Relaxed structures from a DFT study of Cu3Sn (Pmmn); D0a structure, axes b < c < a, in shear on (010) along [100]

They can include metastable forms, forms that only their symmetry keeps from distorting, and reference structures, such as a clean host or a free molecule. Many lattices were held, and may come from another functional.

The crystal (Cu3Sn), relaxed in r2SCAN with its shear strain held at 1.4% and its other strains free:
{"group": "P2/c", "cell": {"a": 4.286, "b": 4.781, "c": 6.902, "beta": 127.58}, "sites": [["Cu", "2f", 0.5, 0.2992, 0.75], ["Cu", "4g", 0.2475, 0.155, 0.997], ["Sn", "2e", 0, 0.3421, 0.25]]}

The crystal (Cu3Sn), relaxed in r2SCAN with its shear strain held at 3.5% and its other strains free:
{"group": "P2/c", "cell": {"a": 4.298, "b": 4.775, "c": 6.834, "beta": 126.94}, "sites": [["Cu", "2f", 0.5, 0.3006, 0.75], ["Cu", "4g", 0.2487, 0.1547, 0.9974], ["Sn", "2e", 0, 0.3423, 0.25]]}

The crystal (Cu3Sn), relaxed in r2SCAN with its shear strain held at 7% and its other strains free:
{"group": "P2/c", "cell": {"a": 4.335, "b": 4.763, "c": 6.724, "beta": 126.06}, "sites": [["Cu", "2f", 0.5, 0.3039, 0.75], ["Cu", "4g", 0.2514, 0.1536, 0.9984], ["Sn", "2e", 0, 0.3433, 0.25]]}

The crystal (Cu3Sn), relaxed in r2SCAN with its shear strain held at 10.5% and its other strains free:
{"group": "P2/c", "cell": {"a": 4.382, "b": 4.759, "c": 6.614, "beta": 125.34}, "sites": [["Cu", "2f", 0.5, 0.3082, 0.75], ["Cu", "4g", 0.2545, 0.1515, 0.9996], ["Sn", "2e", 0, 0.3448, 0.25]]}

The crystal (Cu3Sn), relaxed in r2SCAN with its shear strain held at 14% and its other strains free:
{"group": "P2/c", "cell": {"a": 4.454, "b": 4.738, "c": 6.517, "beta": 124.89}, "sites": [["Cu", "2f", 0.5, 0.3155, 0.75], ["Cu", "4g", 0.2585, 0.149, 0.0013], ["Sn", "2e", 0, 0.3462, 0.25]]}

The crystal (Cu3Sn), relaxed in r2SCAN with its shear strain held at 21% and its other strains free:
{"group": "P2/c", "cell": {"a": 4.612, "b": 4.698, "c": 6.343, "beta": 124.24}, "sites": [["Cu", "2f", 0.5, 0.3306, 0.75], ["Cu", "4g", 0.2657, 0.1427, 0.0043], ["Sn", "2e", 0, 0.3508, 0.25]]}

The crystal (Cu3Sn), relaxed in r2SCAN with its shear strain held at 19.25% and its other strains free:
{"group": "P2/c", "cell": {"a": 4.57, "b": 4.705, "c": 6.386, "beta": 124.34}, "sites": [["Cu", "2f", 0.5, 0.3268, 0.75], ["Cu", "4g", 0.2642, 0.1446, 0.0038], ["Sn", "2e", 0, 0.3493, 0.25]]}

The crystal (Cu3Sn), relaxed in r2SCAN with its shear strain held at 17.5% and its other strains free:
{"group": "P2/c", "cell": {"a": 4.53, "b": 4.714, "c": 6.429, "beta": 124.48}, "sites": [["Cu", "2f", 0.5, 0.3232, 0.75], ["Cu", "4g", 0.2625, 0.1463, 0.003], ["Sn", "2e", 0, 0.3478, 0.25]]}

The crystal (Cu3Sn), relaxed in PBEsol with its shear strain held at 1.4% and its other strains free:
{"group": "P2/c", "cell": {"a": 4.265, "b": 4.765, "c": 6.862, "beta": 127.62}, "sites": [["Cu", "2f", 0.5, 0.2992, 0.75], ["Cu", "4g", 0.2476, 0.155, 0.9972], ["Sn", "2e", 0, 0.3434, 0.25]]}

The crystal (Cu3Sn), relaxed in PBEsol with its shear strain held at 3.5% and its other strains free:
{"group": "P2/c", "cell": {"a": 4.276, "b": 4.762, "c": 6.794, "beta": 126.98}, "sites": [["Cu", "2f", 0.5, 0.3001, 0.75], ["Cu", "4g", 0.2487, 0.1546, 0.9974], ["Sn", "2e", 0, 0.3437, 0.25]]}

The crystal (Cu3Sn), relaxed in PBEsol with its shear strain held at 7% and its other strains free:
{"group": "P2/c", "cell": {"a": 4.315, "b": 4.746, "c": 6.688, "beta": 126.1}, "sites": [["Cu", "2f", 0.5, 0.3039, 0.75], ["Cu", "4g", 0.2514, 0.1535, 0.9985], ["Sn", "2e", 0, 0.3444, 0.25]]}

The crystal (Cu3Sn), relaxed in PBEsol with its shear strain held at 10.5% and its other strains free:
{"group": "P2/c", "cell": {"a": 4.365, "b": 4.739, "c": 6.58, "beta": 125.41}, "sites": [["Cu", "2f", 0.5, 0.3087, 0.75], ["Cu", "4g", 0.2543, 0.1514, 0.9998], ["Sn", "2e", 0, 0.3459, 0.25]]}

The crystal (Cu3Sn), relaxed in PBEsol with its shear strain held at 14% and its other strains free:
{"group": "P2/c", "cell": {"a": 4.434, "b": 4.719, "c": 6.482, "beta": 124.94}, "sites": [["Cu", "2f", 0.5, 0.3153, 0.75], ["Cu", "4g", 0.2578, 0.1487, 0.0015], ["Sn", "2e", 0, 0.3476, 0.25]]}

The crystal (Cu3Sn), relaxed in PBEsol with its shear strain held at 21% and its other strains free:
{"group": "P2/c", "cell": {"a": 4.593, "b": 4.675, "c": 6.311, "beta": 124.3}, "sites": [["Cu", "2f", 0.5, 0.3305, 0.75], ["Cu", "4g", 0.2643, 0.1421, 0.0041], ["Sn", "2e", 0, 0.3522, 0.25]]}

The crystal (Cu3Sn), relaxed in PBEsol with its shear strain held at 19.25% and its other strains free:
{"group": "P2/c", "cell": {"a": 4.551, "b": 4.684, "c": 6.355, "beta": 124.4}, "sites": [["Cu", "2f", 0.5, 0.3266, 0.75], ["Cu", "4g", 0.2631, 0.1441, 0.0037], ["Sn", "2e", 0, 0.3507, 0.25]]}

The crystal (Cu3Sn), relaxed in PBEsol with its shear strain held at 17.5% and its other strains free:
{"group": "P2/c", "cell": {"a": 4.51, "b": 4.694, "c": 6.396, "beta": 124.53}, "sites": [["Cu", "2f", 0.5, 0.3229, 0.75], ["Cu", "4g", 0.2615, 0.1459, 0.003], ["Sn", "2e", 0, 0.3492, 0.25]]}

The crystal (Cu3Sn), relaxed in RPBE with its shear strain held at 1.4% and its other strains free:
{"group": "P2/c", "cell": {"a": 4.386, "b": 4.917, "c": 7.069, "beta": 127.55}, "sites": [["Cu", "2f", 0.5, 0.2981, 0.75], ["Cu", "4g", 0.2475, 0.1548, 0.9971], ["Sn", "2e", 0, 0.3435, 0.25]]}

The crystal (Cu3Sn), relaxed in RPBE with its shear strain held at 3.5% and its other strains free:
{"group": "P2/c", "cell": {"a": 4.398, "b": 4.913, "c": 6.998, "beta": 126.91}, "sites": [["Cu", "2f", 0.5, 0.2988, 0.75], ["Cu", "4g", 0.2485, 0.1543, 0.9972], ["Sn", "2e", 0, 0.3439, 0.25]]}

The crystal (Cu3Sn), relaxed in RPBE with its shear strain held at 7% and its other strains free:
{"group": "P2/c", "cell": {"a": 4.44, "b": 4.897, "c": 6.89, "beta": 126.04}, "sites": [["Cu", "2f", 0.5, 0.3027, 0.75], ["Cu", "4g", 0.2509, 0.1531, 0.9983], ["Sn", "2e", 0, 0.3446, 0.25]]}

The crystal (Cu3Sn), relaxed in RPBE with its shear strain held at 10.5% and its other strains free:
{"group": "P2/c", "cell": {"a": 4.492, "b": 4.888, "c": 6.778, "beta": 125.36}, "sites": [["Cu", "2f", 0.5, 0.3074, 0.75], ["Cu", "4g", 0.2537, 0.1509, 0.9996], ["Sn", "2e", 0, 0.3462, 0.25]]}

The crystal (Cu3Sn), relaxed in RPBE with its shear strain held at 14% and its other strains free:
{"group": "P2/c", "cell": {"a": 4.565, "b": 4.868, "c": 6.68, "beta": 124.9}, "sites": [["Cu", "2f", 0.5, 0.3137, 0.75], ["Cu", "4g", 0.257, 0.1479, 0.0012], ["Sn", "2e", 0, 0.3483, 0.25]]}

The crystal (Cu3Sn), relaxed in RPBE with its shear strain held at 21% and its other strains free:
{"group": "P2/c", "cell": {"a": 4.751, "b": 4.815, "c": 6.515, "beta": 124.51}, "sites": [["Cu", "2f", 0.5, 0.3298, 0.75], ["Cu", "4g", 0.2646, 0.1413, 0.0046], ["Sn", "2e", 0, 0.3533, 0.25]]}

The crystal (Cu3Sn), relaxed in RPBE with its shear strain held at 19.25% and its other strains free:
{"group": "P2/c", "cell": {"a": 4.698, "b": 4.829, "c": 6.554, "beta": 124.49}, "sites": [["Cu", "2f", 0.5, 0.3254, 0.75], ["Cu", "4g", 0.2628, 0.1433, 0.0039], ["Sn", "2e", 0, 0.3517, 0.25]]}

The crystal (Cu3Sn), relaxed in RPBE with its shear strain held at 16.26% and its other strains free:
{"group": "P2/c", "cell": {"a": 4.621, "b": 4.849, "c": 6.626, "beta": 124.68}, "sites": [["Cu", "2f", 0.5, 0.3188, 0.75], ["Cu", "4g", 0.2598, 0.1461, 0.0025], ["Sn", "2e", 0, 0.3494, 0.25]]}

The crystal (Cu3Sn), relaxed in RPBE with its shear strain held at 17.5% and its other strains free:
{"group": "P2/c", "cell": {"a": 4.651, "b": 4.841, "c": 6.595, "beta": 124.58}, "sites": [["Cu", "2f", 0.5, 0.3215, 0.75], ["Cu", "4g", 0.261, 0.1451, 0.003], ["Sn", "2e", 0, 0.3502, 0.25]]}
